Q: What does harmonic transition-state theory on optB88-vdW//rev-vdW-DF2 give for the reaction Hf(cyclo[CCHCHCHCH])Cl3* → HfCl3* + cyclo[CCHCHCHCH]* on Hf/N-terminated HfN(100) (remark: the same calculation in rev-vdW-DF2 missed its lab check on barriers)?
A: The log10 of the forward rate constant in s⁻¹ (200 °C) is -10.8, the log10 of the forward rate constant in s⁻¹ (300 °C) is -6.6, the log10 of the forward rate constant in s⁻¹ (400 °C) is -3.6 and the log10 of the backward rate constant in s⁻¹ (300 °C, per site at unit coverages) is 5.4.

Q: What does r2SCAN give for the point defect Bi_{Si} in sinoite (disilicon dinitride oxide) (net spin 1 μB at charge 0 and 0 μB at charge -1) (remark: such values missed their lab check)?
A: The emission width at 0 K (electron capture at charge 0) is 0.46 eV and the emission width at 0 K (hole capture at charge -1) is 0.48 eV.

Q: What does r²SCAN+rVV10 give for a shorted capacitor of tetragonal (P4mm) PbZr0.5Ti0.5O3 (001) between Rh-ended RhAl(001) electrodes (17 cation planes thick, ending in (Zr,Ti)O2, ordered alloy, CsCl-type RhAl strained to fit the film, abrupt single-domain model) (remark: this method missed its lab check; the electrode is strained by up to 5.2%; carriers spilled into the film in r2SCAN+rVV10, so barriers and fields reflect a pinned band edge, not the interface; includes any change in the interface's bonding)?
A: The change in the electron barrier on polarization switching (pointing away from the electrode minus toward it) is 1.47 eV and the effective screening length is 0.091 Å.

Q: What does HSE06 give for the Cᵢ–Sc_{Si} pair in 4H-carborundum in P6₃mc (on the quasi-cubic site of Si, net spin 0 μB at charge -1 and 1 μB at charge -2) (remark: such values missed their lab check)?
A: The relaxation energy (charge -1, from the geometry of charge -2) is 0.48 eV, the Huang Rhys factor (charge -1, from the geometry of charge -2) is 8.4, the effective phonon energy (charge -1, along the -1/-2 configuration coordinate) is 52 meV, the relaxation energy (charge -2, from the geometry of charge -1) is 0.44 eV, the Huang Rhys factor (charge -2, from the geometry of charge -1) is 8.1 and the effective phonon energy (charge -2, along the -1/-2 configuration coordinate) is 48 meV.

Task: estimate the RPBE//rev-vdW-DF2 result for Zr(cyclo[C(CH2)CHCHCHCH])(MeCp) adsorbed on Si-terminated ZrSi2(021) (axes c < a < b) (remark: the same calculation in rev-vdW-DF2 missed its lab check).
Answer: formation energy (against Zr(s), CH4(g) and H2(g)) 12.51 eV

Task: estimate the r²SCAN+rVV10 result for the band of the O-H stretch of hydrogen-bonded OH bonded to two Hf (2 modes per cell) at the reacting site before the step O-H* + MoF6 → O-MoF5* + HF on hydroxylated monoclinic HfO2(-111), with 2.3 terminal OH and 2.3 bridging OH per nm² (1.3 nm² cell) (remark: such values missed their lab check in r2SCAN+rVV10; other bonds also changed, which the equation doesn't show; rough for a hydrogen-bonded group).
Answer: anharmonic wavenumber (Morse estimate) 2814 cm-1

Task: estimate the PBEsol (partly with r²SCAN force constants) + T-matrix and Boltzmann transport result for the point defect Feᵢ in wurtzite gallium mononitride (charge +2, 4 unpaired electrons, no free-carrier scattering, averaged over directions) (remark: the same calculation in r2SCAN missed its lab check on dopants that give free carriers; the defect's scattering is probably a little low; leaves out scattering by the defect's spin or reorientation).
Answer: threshold defect concentration (lowering the lattice thermal conductivity at 300 K by 10%) 3.9e+18 cm⁻³ and threshold defect concentration (lowering the lattice thermal conductivity at 300 K by 50%) 5.5e+19 cm⁻³

Task: estimate the HSE06 on r²SCAN+rVV10 geometries result for zinc-blende-type AlN alloyed with Ga and Lu at cation fractions of 4.17% and 4.17%, respectively (stress-free, one quasi-random Al44Ga2Lu2N48 cell) (remark: not checked against measurements).
Answer: highest filled level relative to the wurtzite phase's (aligned at the anions) -0.11 eV and lowest empty level relative to the wurtzite phase's (aligned at the anions) -0.97 eV

Task: estimate the PBEsol ΔSCF on r²SCAN+rVV10 geometries result for a surface Br atom (bonded to Mo of the adsorbate; 2.5 Å above the adsorbate-free surface's top heavy atom) beside reacted MoO2Cl2 (turned into BrCl2MoO2 (with Br from the slab, on Si)) on Si(100)-(2×1) with the dangling bond of every dimer atom saturated by one Br (coverage 0.85 per nm²) (remark: its lab check passed, but had no case like this; other products may be lower; less sure, as electrons probably drifted into a level that the hole pulls down).
Answer: core-level Br 3d5/2 binding energy (from the vacuum level of the adsorbate-free surface, calibrated to one measured line) 74.14 eV

Q: What does rev-vdW-DF2 give for the reaction Ru(PhEt)(chd)* + O* → Ru(PhEt)* + cyclo[CH(O)CH2CH2CHCHCH]* on Ru(0001) precovered with 5.0 O per nm² (1.59 nm² cell, PhEt: ethylbenzene, chd: 1,3-cyclohexadiene) (remark: this method missed its lab check on clean surfaces' barriers; the barrier may be too high, as the path starts above the reactants' lowest state; the path may rise further; only an estimate, as no saddle converged)?
A: The activation barrier from the separately adsorbed reactants is 2.79 eV.

Task: estimate the r2SCAN result for the Hᵢ–Mg_{Sc} pair in cubic scandium sesquioxide in Ia3̄ (charge 0, on the Sc site with 6 O at 2.08 to 2.16 Å) (remark: such values missed their lab check).
Answer: initial-state O 1s binding-energy shift from the perfect crystal (one atom 1.4 Å from the defect's centre) 1.08 eV, initial-state O 1s binding-energy shift from the perfect crystal (one atom 1.6 Å from the defect's centre) 0.02 eV, initial-state O 1s binding-energy shift from the perfect crystal (one atom 2.5 Å from the defect's centre) -0.34 eV, initial-state O 1s binding-energy shift from the perfect crystal (one atom 2.6 Å from the defect's centre, the lower in value of 2 sorts there) -0.36 eV, initial-state O 1s binding-energy shift from the perfect crystal (one atom 2.6 Å from the defect's centre, the higher in value of 2 sorts there) -0.20 eV and initial-state O 1s binding-energy shift from the perfect crystal (one atom 2.8 Å from the defect's centre) -0.27 eV

Q: What does B3LYP-D4/C-PCM give for the third transition state in the aqueous cleavage of the Si-O bond of SiF3-OZr(OH)3 (a cluster model of a silicate of Zr) by water (3 further explicit waters, in pure water, associative path; at this point: Si-O forms)?
A: The Si-O distance (bond to the leaving group) is 1.768 Å, the magnitude of the imaginary frequency is 72 cm-1, the Si-O distance (forming bond) is 3.084 Å and the angle between the forming bond and the bond to the leaving group is 80 degrees.

Q: What does optB86b-vdW on r²SCAN geometries give for the point defect Ta_{Rh} in cubic rhodium aluminide in Pm3̄m (rich limits set by the pure elements or spontaneous vacancies, ignoring other compounds) (remark: not checked against measurements)?
A: The solution energy (Rh-rich, Ta from bulk Ta) is 3.18 eV and the solution energy (Al-rich, Ta from bulk Ta) is 1.45 eV.

Task: estimate the transition-state theory on HSE06-D3(BJ)//r²SCAN+rVV10 result for the etch step (*Si)2SiCl2 + HCl(g) → (*Si)SiCl3 + *SiH (HCl breaking the Si-Si back bond; once the site has reacted with 1 Cl2) on chlorine-passivated Si₀.₅Ge₀.₅(100)-2×1 surface with a single Cl bonded to every dimer atom (at the Si that starts bonded to Cl at 2.04, Cl at 2.06, Si at 2.33 and Si at 2.33 Å, whose 2.33 Å bond breaks, 1.22 nm² cell) (remark: r2SCAN+rVV10 missed its lab check on barriers; includes the strain of a crowded layer; one random arrangement of the alloy).
Answer: log10 of the rate of crossing the barrier in s⁻¹ (from the gas at 1 Torr, per free site, 25 °C) -25.5, log10 of the rate of crossing the barrier in s⁻¹ (from the gas at 1 Torr, per free site, 250 °C) -13.5, log10 of the rate of crossing the barrier in s⁻¹ (from the gas at 1 Torr, per free site, 600 °C) -7.0, log10 of the rate constant of crossing the barrier in s⁻¹ (from the adsorbed state, 25 °C) -19.3 and log10 of the rate constant of crossing the barrier in s⁻¹ (from the adsorbed state, 250 °C) -6.4

Q: What does HSE06 on r²SCAN geometries give for an O atom (bonded to 2 In and 2 Zn; 3.54 Å from the defect) at an O vacancy with one H 3.4 Å away (charge -1; as H on metal; the missing O was bonded to 3 In and 1 Zn; the metals nearest to the vacant site are In at 1.7 Å, In at 2.0 Å, In at 2.4 Å, In at 2.5 Å and Zn at 3.7 Å) in indium zinc oxide (amorphous, 5 In per 1 Zn) (remark: such values missed their lab check; a learned potential made the glass; the structure isn't a minimum in HSE06; it may ionize in a larger cell; metals trap two of the electrons, and in HSE06 such forms are almost never as stable as charge +1)?
A: The quadrupole coupling C_Q of ¹⁷O is -2.37 MHz.

Task: estimate the PBE0-D3(BJ)/SMD//B3LYP-D4 with 12 explicit outer waters result for the loss of H⁺ from [Sc(C₄H₄O₆)(H₂O)₄]⁺ to give [Sc(C₄H₃O₆)(H₂O)₄] in water (ligand, in any protonation state: L-tartrate) (remark: the same calculation in ωB97M-V/SMD missed its lab check; the method's mean absolute error on like measurements is 2.2 log units).
Answer: pKa at 25 °C 2.2

Task: estimate the r²SCAN+rVV10 on r²SCAN geometries result for brittle cleavage along a (001) sheet of Ta solutes occupying Mo lattice sites in tetragonal moly disilicide in I4/mmm (C11b structure, 2.44 Ta per nm² or 1 per 4 primitive cells of the plane, neutral cell, cut between atomic planes 1.33 Å apart, with Si outermost on both sides) (remark: not checked against measurements).
Answer: change in the rigid work of separation per Ta atom (from the pure crystal's) -0.07 eV, peak traction (in rigid separation, estimated at r2SCAN's peak opening) 35.8 GPa and relative change in the peak traction (from the pure crystal's, estimated at r2SCAN's peak opening) -1.5 %

Q: What does r2SCAN give for diffusion of Zn along the Cu(111)–Ru(0001) coincidence boundary (matched at 13:12 surface cells, rotated by 16.1°, Ru strained by -2.7% and -2.7%) (remark: this method missed its lab check; an idealized interface)?
A: The energy of the substitutional Zn above the most stable state of Zn there is 0.00 eV, the energy of the pair of substitutional Zn and a vacancy on Cu sites above the most stable state of Zn there is 0.76 eV and the energy of the Zn interstitial or interstitialcy above the most stable state of Zn there is 2.01 eV.

Task: estimate the r²SCAN+rVV10 result for ZrO₂ (polar orthorhombic Pca2₁) doped with Sc on 12.5% of the cation sublattice and charge-balanced by vacancies on 3.12% of O sites (clamped to the polar phase's (001) plane at 0% biaxial strain, in its own lowest orientation, one quasi-random Zr28Sc4O62 cell).
Answer: volume per cation site 33.80 Å³ and mean in-plane stress (positive if tensile) 0.0 GPa

Task: estimate the r²SCAN+rVV10 on rescaled r²SCAN geometries result for Cl trapped at a vacancy of Al in Ni2Al3 in P-3m1 (the lowest of the inequivalent Al sites, Cl next to 3 Al and 1 Ni, host Ni displaced off the lattice sites, including the vacancy's formation, Cl taken from HCl with release of H2, removed Al referred to the pure element) (remark: not checked against measurements).
Answer: solution energy (without zero-point energy) 3.48 eV and solution energy (with zero-point energy from r2SCAN) 3.46 eV

Q: What does HSE06 on r²SCAN geometries give for an O atom (bonded to 3 Ga; 3.93 Å from the defect) at interstitial H (charge -1; as H on metal; nearest metals Ga at 1.6 Å, Ga at 1.9 Å, Ga at 2.6 Å, Ga at 2.9 Å and Ga at 3.0 Å) in indium gallium oxide (amorphous, 1 In per 5 Ga) (remark: such values missed their lab check; a learned potential made the glass; usually not the lowest form at this charge)?
A: The quadrupole coupling C_Q of ¹⁷O is 5.87 MHz.

Q: What does RPBE give for In at the Σ13 (510)[001] symmetric tilt grain boundary in fcc Cu (one solute atom per 0.98 nm²) (remark: only its sign in r2SCAN was checked against measurements)?
A: The Rice-Wang change in the work of separation per solute atom (negative if embrittling) (solute left where the cleavage finds it) is 0.01 eV.

Task: estimate the HSE06 result for the point defect Pd_{Mg} in rock-salt magnesium monoxide (charge +2).
Answer: on-site force constant of Pd (in any direction) 41.0 eV/Å²

Q: What does r²SCAN+rVV10 give for WZ Zn₀.₆₇Mg₀.₃₃O(0001) between Mo-terminated MoN(0001) plates with no voltage across them (8 cation planes thick, ordered alloy with zigzag chains of the rarer cation, NiAs-type MoN strained to fit the film, single domain) (remark: not checked against measurements; an interface reacted; carriers spilled into the film in r2SCAN+rVV10, so barriers and fields reflect a pinned band edge, not the interface)?
A: The out-of-plane polarization in the film's middle as a share of the bulk's is 99 %.